First-principles data

crystal	space group	system	functional	result
delafossite InAgO2	-	Se substituting for Ag, 1 out of 16	r²SCAN	net magnetic moment of the simulation cell (spin only) 1 Bohr magnetons; maximum local spin moment 0.256 Bohr magnetons
PbN3Cl	P21/m	neutral missing N atom (site 1 of 3), 40-atom supercell	r²SCAN	net magnetic moment of the simulation cell (spin only) 1 Bohr magnetons; maximum local spin moment 0.159 Bohr magnetons
ZnP2O4H4	Pmma	neutral P interstitial, 44-atom cell	r2SCAN+D3(BJ)-ATM	net magnetic moment of the simulation cell (spin only) 1 Bohr magnetons; maximum local spin moment 0.129 Bohr magnetons
fergusonite LuNbO4	C2/c	Na substituting for Nb, 1 in 4	PBEsol+SOC	net magnetic moment of the simulation cell (spin only) 3.991 Bohr magnetons; maximum local spin moment 0.625 Bohr magnetons; largest single-atom μ_orb (magnitude) 0.019 Bohr magnetons